Simulation summary

BaGaBi in P3m1, No. 156 / DFT-LDA / elastic constant C33 49.01 GPa / elastic constant C44 32.63 GPa / Poisson's ratio (Hill average) 0.273 / longitudinal speed of sound in a polycrystal 3.054 km/s / transverse speed of sound in a polycrystal 1.708 km/s / elastic Debye temperature 179.1 K
LaAg₃Ga in I4mm, No. 107 / GGA-PBEsol / elastic constant C33 112.9 GPa / elastic constant C44 32.32 GPa / Drude plasma energy (mean over directions) 4.743 eV / Drude plasma energy (in the basal plane) 4.638 eV / Drude plasma energy (along c) 4.946 eV / resistivity times mean free path, ρλ (mean over directions) 12.05 10⁻¹⁶ Ω m²
Ti₃Mo₃PdAl in R3, No. 146 / GGA-PBEsol / elastic constant C33 281.3 GPa / elastic constant C44 98.89 GPa / Poisson's ratio (Hill average) 0.306 / longitudinal speed of sound in a polycrystal 6.271 km/s / transverse speed of sound in a polycrystal 3.314 km/s / elastic Debye temperature 444.7 K
La₂Co₂I in P6̄m2, No. 187 / GGA-PBEsol / elastic constant C33 110.2 GPa / elastic constant C44 25.81 GPa / Drude plasma energy (mean over directions) 2.228 eV / Drude plasma energy (in the basal plane) 2.712 eV / Drude plasma energy (along c) 0.435 eV / resistivity times mean free path, ρλ (mean over directions) 24.57 10⁻¹⁶ Ω m²
Nb₂SnSe₆ in P3̄m1, No. 164 / HSE06+D3(BJ) / elastic constant C33 67.62 GPa / elastic constant C44 23.38 GPa / Poisson's ratio (Hill average) 0.226
TaZn₂Al in P4/mmm, No. 123 / GGA-PBEsol / elastic constant C33 244.4 GPa / elastic constant C44 104.7 GPa / Poisson's ratio (Hill average) 0.238 / longitudinal speed of sound in a polycrystal 5.298 km/s / transverse speed of sound in a polycrystal 3.104 km/s / elastic Debye temperature 418.1 K
NaZr2AsTe2 in R-3m / GGA-PBEsol / elastic constant C33 82.18 GPa / elastic constant C44 31.29 GPa / Poisson's ratio (Hill average) 0.272 / longitudinal speed of sound in a polycrystal 4.003 km/s / transverse speed of sound in a polycrystal 2.242 km/s / elastic Debye temperature 255.9 K
NbTa₃CN₃ in P3m1, No. 156 / GGA-PBEsol / elastic constant C33 835.3 GPa / elastic constant C44 205.0 GPa / Poisson's ratio (Hill average) 0.229 / longitudinal speed of sound in a polycrystal 6.938 km/s / transverse speed of sound in a polycrystal 4.113 km/s / elastic Debye temperature 613.9 K
RbCsPtF₆ in P312, No. 149 / GGA-PBEsol / elastic constant C33 11.52 GPa / elastic constant C44 2.80 GPa / Poisson's ratio (Hill average) 0.379 / longitudinal speed of sound in a polycrystal 2.005 km/s / transverse speed of sound in a polycrystal 0.885 km/s / elastic Debye temperature 105.6 K
CaAl₂Se₄ in I422, No. 97 / GGA-PBEsol / elastic constant C33 117.1 GPa / elastic constant C44 24.31 GPa / Poisson's ratio (Hill average) 0.263 / longitudinal speed of sound in a polycrystal 4.074 km/s / transverse speed of sound in a polycrystal 2.310 km/s / elastic Debye temperature 263.8 K
ZnPtH₆ in R3̄, No. 148 / HSE / elastic constant C33 93.52 GPa / elastic constant C44 21.11 GPa / Poisson's ratio (Hill average) 0.180 / longitudinal speed of sound in a polycrystal 3.079 km/s / transverse speed of sound in a polycrystal 1.923 km/s / elastic Debye temperature 307.5 K
Sr2Au3Sn in R-3m / GGA-PBEsol / elastic constant C33 120.6 GPa / elastic constant C44 26.64 GPa / Drude plasma energy (mean over directions) 5.237 eV / Drude plasma energy (in the basal plane) 4.689 eV / Drude plasma energy (along c) 6.188 eV / resistivity times mean free path, ρλ (mean over directions) 14.59 10⁻¹⁶ Ω m²
Li3SbS3Te in R3m / DFT-LDA / elastic constant C33 10.40 GPa / elastic constant C44 6.97 GPa / Poisson's ratio (Hill average) 0.294 / longitudinal speed of sound in a polycrystal 2.279 km/s / transverse speed of sound in a polycrystal 1.230 km/s / elastic Debye temperature 135.5 K
Zr2TiNbN4 in P3m1 / GGA-PBEsol / elastic constant C33 575.2 GPa / elastic constant C44 112.9 GPa / Poisson's ratio (Hill average) 0.272 / longitudinal speed of sound in a polycrystal 8.197 km/s / transverse speed of sound in a polycrystal 4.588 km/s / elastic Debye temperature 687.3 K
BaPtZn₃ in I4mm, No. 107 / GGA-PBEsol / elastic constant C33 88.73 GPa / elastic constant C44 26.94 GPa / Drude plasma energy (mean over directions) 5.058 eV / Drude plasma energy (in the basal plane) 5.545 eV / Drude plasma energy (along c) 3.906 eV / resistivity times mean free path, ρλ (mean over directions) 13.33 10⁻¹⁶ Ω m²
Ba₂CdWO₆ in I4/m, No. 87 / DFT-LDA / elastic constant C33 227.9 GPa / elastic constant C44 27.80 GPa / Poisson's ratio (Hill average) 0.365 / longitudinal speed of sound in a polycrystal 5.075 km/s / transverse speed of sound in a polycrystal 2.342 km/s / elastic Debye temperature 326.2 K
RhGe2 in I4/mcm / optB88-vdW / elastic constant C33 219.5 GPa / elastic constant C44 24.86 GPa / Poisson's ratio (Hill average) 0.329 / longitudinal speed of sound in a polycrystal 4.687 km/s / transverse speed of sound in a polycrystal 2.365 km/s / elastic Debye temperature 308.5 K
MgTi₂Ir₃ in P4/mmm, No. 123 / HSE / elastic constant C33 248.0 GPa / elastic constant C44 97.79 GPa / Poisson's ratio (Hill average) 0.261 / longitudinal speed of sound in a polycrystal 4.957 km/s / transverse speed of sound in a polycrystal 2.819 km/s / elastic Debye temperature 379.0 K
Pt₄NbV₃ in I4/mmm, No. 139 / GGA-PBEsol / elastic constant C33 456.8 GPa / elastic constant C44 175.5 GPa / Poisson's ratio (Hill average) 0.260 / longitudinal speed of sound in a polycrystal 5.608 km/s / transverse speed of sound in a polycrystal 3.192 km/s / elastic Debye temperature 434.9 K
MgAg₂ZrSe₄ in I4̄2m, No. 121 / GGA-PBEsol / elastic constant C33 57.00 GPa / elastic constant C44 8.57 GPa / Poisson's ratio (Hill average) 0.431 / longitudinal speed of sound in a polycrystal 3.533 km/s / transverse speed of sound in a polycrystal 1.232 km/s / elastic Debye temperature 139.7 K
Ga₅AlAs₂Sb₄ in P3m1, No. 156 / HSE / elastic constant C33 122.3 GPa / elastic constant C44 33.14 GPa / Poisson's ratio (Hill average) 0.238 / Vickers hardness (empirical estimate) 5.551 GPa / longitudinal speed of sound in a polycrystal 4.541 km/s / transverse speed of sound in a polycrystal 2.661 km/s
CoAuSn₄ in P4/mmm, No. 123 / GGA-PBEsol / elastic constant C33 124.1 GPa / elastic constant C44 19.38 GPa / Poisson's ratio (Hill average) 0.379 / longitudinal speed of sound in a polycrystal 3.598 km/s / transverse speed of sound in a polycrystal 1.589 km/s / elastic Debye temperature 191.2 K
Zn6S4SeTe in P3m1 / GGA-PBEsol / elastic constant C33 131.2 GPa / elastic constant C44 25.70 GPa / Poisson's ratio (Hill average) 0.305 / longitudinal speed of sound in a polycrystal 4.808 km/s / transverse speed of sound in a polycrystal 2.546 km/s / elastic Debye temperature 306.8 K
LiSr₂AgO₄ in P4/mmm, No. 123 / GGA-PBEsol / elastic constant C33 166.1 GPa / elastic constant C44 39.27 GPa / Poisson's ratio (Hill average) 0.272 / longitudinal speed of sound in a polycrystal 5.513 km/s / transverse speed of sound in a polycrystal 3.084 km/s / elastic Debye temperature 427.8 K
Mg2HgO3 in I4/mmm / GGA-PBEsol / elastic constant C33 177.5 GPa / elastic constant C44 54.64 GPa / Poisson's ratio (Hill average) 0.343 / longitudinal speed of sound in a polycrystal 5.439 km/s / transverse speed of sound in a polycrystal 2.659 km/s / elastic Debye temperature 393.9 K
CsRbCl₂ in P4/mmm, No. 123 / GGA-PBEsol / elastic constant C33 41.10 GPa / elastic constant C44 8.10 GPa / Poisson's ratio (Hill average) 0.263 / longitudinal speed of sound in a polycrystal 2.978 km/s / transverse speed of sound in a polycrystal 1.690 km/s / elastic Debye temperature 177.0 K
In₃GaAl₂Sb₆ in P4̄m2, No. 115 / GGA-PBEsol / elastic constant C33 69.47 GPa / elastic constant C44 31.46 GPa / Poisson's ratio (Hill average) 0.280 / Vickers hardness (empirical estimate) 3.721 GPa / longitudinal speed of sound in a polycrystal 3.921 km/s / transverse speed of sound in a polycrystal 2.168 km/s
KGeSb in P3m1, No. 156 / WC / elastic constant C33 36.63 GPa / elastic constant C44 15.38 GPa / Poisson's ratio (Hill average) 0.259 / longitudinal speed of sound in a polycrystal 3.515 km/s / transverse speed of sound in a polycrystal 2.005 km/s / elastic Debye temperature 210.0 K
CaScCu₂Ga₂ in P3̄m1, No. 164 / HSE / elastic constant C33 100.9 GPa / elastic constant C44 31.51 GPa / Poisson's ratio (Hill average) 0.214 / longitudinal speed of sound in a polycrystal 4.984 km/s / transverse speed of sound in a polycrystal 3.005 km/s / elastic Debye temperature 371.2 K
MgCdO₂ in R3m, No. 160 / GGA-PBEsol / elastic constant C33 206.3 GPa / elastic constant C44 22.15 GPa / Poisson's ratio (Hill average) 0.380 / longitudinal speed of sound in a polycrystal 5.367 km/s / transverse speed of sound in a polycrystal 2.361 km/s / elastic Debye temperature 329.5 K
Mo₂BSi in P6₃/mmc, No. 194 / GGA-PBEsol / elastic constant C33 299.3 GPa / elastic constant C44 224.9 GPa / Poisson's ratio (Hill average) 0.303 / longitudinal speed of sound in a polycrystal 7.171 km/s / transverse speed of sound in a polycrystal 3.809 km/s / elastic Debye temperature 541.3 K
HfNi₄ in I4/m, No. 87 / HSE / elastic constant C33 231.7 GPa / elastic constant C44 82.89 GPa / Poisson's ratio (Hill average) 0.382 / longitudinal speed of sound in a polycrystal 4.756 km/s / transverse speed of sound in a polycrystal 2.079 km/s / elastic Debye temperature 302.6 K